DFT results

Task: estimate the GGA-PBEsol result for RaWF6 in R-3m, #166 (remark: doubtful: it relaxed to a cell whose proportions differ from the given one's by over 8%).
Answer: mean atomic volume 15.6 A^3/atom